At the rev-vdW-DF2 level, a two-dimensional (2D) nanosheet of GeC shows an enthalpy of formation of 0.9 eV/atom.
In the lab, AgCl (Fm-3m) shows a formation enthalpy of -127.1 kJ/mol (298 K). According to BLYP, B1 AgCl has an enthalpy of formation of -0.5 eV/atom.